Calculated properties

With DFT (PBEsol), we obtain for Mn3VIn2B4 in Cm a density of states within about 0.4 eV of the Fermi level of 0.696 states/eV per atom, a spin polarisation near the Fermi level of -2.35 %, a largest spin moment on one atom of 0.806 μB and an energy of mixing from Mn2InB2 and V2InB2 in the Cmmm structure of 9.220 meV/atom.
Calculations on a neutral vacancy on the Ag sublattice (site 2 of 4) in SnIn2Ag9 in P2/m, no. 10 (simulation box of 24 atoms) with r2SCAN meta-GGA yield a density of states within about 0.4 eV of the Fermi level of 0.303 states/eV per atom.
Calculations on ZrTiSi2Ge2 in P2 with r2SCAN meta-GGA yield a density of states within about 0.4 eV of the Fermi level of 0.332 states/eV per atom.
Calculations on a neutral vacancy on the P sublattice (site 3 of 4) in Hf3Si3P8 in Imm2, no. 44 (simulation box of 28 atoms) with DFT (PBEsol) yield a density of states within about 0.4 eV of the Fermi level of 0.351 states/eV per atom.
With DFT (PBEsol), we obtain for a neutral C vacancy in CSi3 in P-4m2 (32-atom cell) a density of states within about 0.4 eV of the Fermi level of 0.256 states/eV per atom.
With LAK, we obtain for a Co atom occupying a Ni lattice site in rammelsbergite (NiAs2) (1-in-8 replacement) a density of states within about 0.4 eV of the Fermi level of 0.275 states/eV per atom.
With r2SCAN meta-GGA, we obtain for AlCu2Ag in P3m1, no. 156 a density of states within about 0.4 eV of the Fermi level of 0.297 states/eV per atom.
Calculations on an Au atom occupying a Ni lattice site (next to 6 Si) in NiWSi in Amm2, no. 38 (Au doping level: 8.33%) with DFT (PBEsol) yield a density of states within about 0.4 eV of the Fermi level of 0.603 states/eV per atom.